Calculated properties

CdSe (cadmium selenide) (space group P4_2/mnm) (+4.5% biaxial strain in the (100) plane, other dimensions held) was studied in HSE06 (remark: doubtful: two programs disagree under PBEsol), where its total energy per atom referenced to zero strain equals 36.27 meV/atom.
LaAlO (space group P4/nmm) was studied in r2SCAN, where its average DOS within approximately ±0.2 eV of the Fermi level equals 0.496 states/eV per atom.
Within PBEsol, Mn4VFeSn2N2 (space group I4/mmm) (on the lattice of Mn4VFeGe2N2) (remark: doubtful) is found to have a magnetic moment of 0.4 μB per atom.
ZrNb2Pt (space group Ama2) (at 6 GPa) was studied in r2SCAN, where its unit-cell edge length a equals 5.196 Å, its lattice constant b equals 7.377 Å, its unit-cell parameter c equals 7.349 Å, its density equals 11.13 g cm⁻³, its mean nearest-neighbor separation equals 2.665 Å and its shortest Zr–neighbor distance in the first coordination shell equals 2.583 Å.
Ga6PAs5 (space group Cm) (-2% biaxial strain in the (010) plane) was studied in PBEsol, where its V/N equals 22 A^3/atom.
Within PBEsol, Na4HClBr2 (space group P2/m) is found to have a directionally averaged hole effective mass (harmonic mean) of 2.051 m0, an isotropic shear modulus μ (Hill approximation) of 12.61 GPa, a Young's modulus E in the Hill approximation of 31.78 GPa, a Hill-averaged Poisson ratio of 0.260 and a polycrystalline longitudinal elastic wave velocity vl of 3.827 km/s.
ZrTaReMoS8 (space group Pmm2) was studied in TM (remark: doubtful: it includes the strain energy of another functional's geometry), where its ΔHf equals -1.0 eV per atom.
Within DD-RSH-CAM, C20H18N4 (space group P-1) is found to have a calculated minimum direct band gap of 4.139 eV.
Within SCAN, V5W4 (space group P-3m1) is found to have an average DOS within approximately ±0.2 eV of the Fermi level of 0.964 states/eV per atom.
Within MACE-MPA-0 (machine-learned potential), Mo5CoPd3Pt (space group Pmm2) is found to have a bulk modulus B of 239 GPa.
Within PBEsol+DMFT, Sc4TiCd5 (space group P4/mmm) (-1% biaxial strain in the (110) plane) is found to have a maximum dynamically screened moment of a d shell in the paramagnetic state of 0.791 μB, a highest instantaneous on-site magnetic moment of the d electrons of 1.906 μB and a quasiparticle mass enhancement 1/Z of 1.216.
Within r2SCAN, Ta2WFe (space group P4/mmm) (spins alternating (001) planes) is found to have an average DOS within approximately ±0.4 eV of the Fermi level of 0.679 states/eV per atom and a max. atomic spin moment ms of 1.565 μB.
Within PBEsol, LuAgMo2O8 (space group P-3m1) (at 20 GPa) is found to have a directionally averaged hole effective mass (harmonic mean) of 2.410 m0.
ZrTi2PdNi3P4 (space group Pm) (+1.5% biaxial strain in the (001) plane) was studied in CHGNet 0.3.0 (machine-learned potential), where its V/N equals 15 A^3/atom.
Within PBEsol, Cr7Ga3 (space group C2/m) (+4.5% uniaxial strain along [010]) (remark: doubtful) is found to have a unit-cell edge length a of 12.70 Å, a lattice constant b of 4.189 Å, a unit-cell parameter c of 5.020 Å, a density of 7.463 g cm⁻³, a mean nearest-neighbor separation of 2.435 Å and a shortest Cr–neighbor distance in the first coordination shell of 2.365 Å.
Within r²SCANh, LiNbFeSn (space group F-43m) (+0.5% biaxial strain in the (001) plane) is found to have a calculated minimum direct band gap of 1.909 eV.
BaSr3O3 (space group Imm2) was studied in GW (G₀W₀@PBEsol), where its calculated bandgap equals 0.6 eV.
MgZr2Pt4Zn (space group R-3m) was studied in PET-OMat-S (machine-learned potential), where its ΔHf equals -0.9 eV per atom.
Ag4Cd2SiGeSe4Te4 (space group C2) was studied in HSE06, where its average electron effective mass equals 0.13 m0.
Within SevenNet-0 (machine-learned potential), cubic SrMn7O12 (-2% biaxial strain in the (001) plane) is found to have a V/N of 11 A^3/atom.
GdCoPbSi2 (space group Ama2) was studied in PBEsol, where its ΔHf equals -0.4 eV per atom.
V6Cr5Tl (space group Immm) was studied in PBEsol, where its ΔHf equals 0.1 eV per atom.
Within PBEsol, Bi2InGaC2O2 (space group P3m1) is found to have a directionally averaged hole effective mass (harmonic mean) of 0.289 m0, an isotropic shear modulus μ (Hill approximation) of 50.89 GPa, a Young's modulus E in the Hill approximation of 134.7 GPa, a C11 of 191.5 GPa and a C12 of 93.48 GPa.
Within PBEsol+D3, ordered Mg0.5Hg0.5Te (space group Pmn2_1) (+1.5% uniaxial strain along [010], other dimensions held) is found to have an average electron effective mass of 0.07 m0.